According to dielectric-dependent PBE0, InAs with an amorphous Si0.8B0.2O1.38N0.35 overlayer (remark: a learned potential made the glass; this method failed its lab check) has a calculated insulator band gap of 8.277 eV.

According to r2SCAN+rVV10 with HSE06 band edges, Fd-3m CoAl2O4(100) on I-42m Cu2ZnGeSe4(001) has a ΔE_v (film relative to the substrate) of -1.69 eV and a ΔE_c (film relative to the substrate) of 2.60 eV.

At the HSE06 level, C54-TiSi2(111) contact on Si(001) with C_Si at the interface (1.12 x 10^14 cm^-2) (remark: another sort of site lies lower; a lone dopant may differ; an idealized interface; the same calculation in r2SCAN failed its lab check) shows a relative energy when substituting for Si in the bulk-like region of Si (main interface site = 0) of 1.32 eV, an energy at the substitutional site in the third Si atomic layer relative to the main interface site of 0.91 eV, a substitutional impurity energy in the first atomic plane of silicon, referenced to the principal interfacial site of 0.00 eV and an impurity energy on the silicon sublattice deep inside the C54-TiSi2 layer, measured from the main interface site of 3.05 eV.

At the r2SCAN+rVV10 level, hcp Tl(10-10)/rock-salt KF(100) shows a closest atomic contact across the interface of 2.89 Å and an interface dipole Δ of 1.05 eV.

At the r2SCAN+rVV10 level, α-Th(111)/hexagonal ZrB2(10-11) shows a work per unit area to separate the interface into two free surfaces of 2.82 J m-2, a closest atomic contact across the interface of 2.61 Å and a contact potential V_c of -0.58 eV.

According to r2SCAN, MoP on AlN(0001) has a γ_int of 2.07 J m-2.

According to a dielectric-dependent hybrid+SOC, the CaZrO3–KTaO3 heterointerface (substrate: NdScO3(001)) has a ΔE_v (first layer relative to the second layer) of -0.338 eV, a calculated E_g(first layer) of 6.144 eV and a calculated E_g(second layer) of 3.717 eV.

According to r2SCAN+rVV10, NaCl-type LaBi(100)/tetragonal Ga2AsP(100) [zincblende (110)] has a closest atomic contact across the interface of 2.64 Å and an interface dipole Δ of -0.82 eV.

According to HSE06+SOC, Zn0.5625Mg0.4375S0.6875Te0.3125/Zn0.4375Mg0.5625S0.375Se0.625 on ZnSe(110) has a ΔE_c (second layer relative to the first layer) of 0.058 eV, a ΔE_v (first layer relative to the second layer) of 0.767 eV, a calculated E_g(first layer) of 2.349 eV and a calculated E_g(second layer) of 3.174 eV.

According to r2SCAN+rVV10, I4/mmm TiGa3(001) on Fm-3m Ir2P(100) has a work per unit area to separate the interface into two free surfaces of 6.19 J m-2, a closest atomic contact across the interface of 2.61 Å and a contact potential V_c of -0.97 eV.

At the r2SCAN with HSE06 band edges level, ScNi2Ga on c-BN(110) (remark: this method failed its lab check) shows a φ_Bn of 2.61 eV and a φ_Bp of 3.17 eV.

At the HSE06 with r2SCAN's spin-orbit shift level, GeSe on WS2 shows a calculated E_g(bottom layer) of 2.044 eV and a calculated E_g(top layer) of 1.819 eV.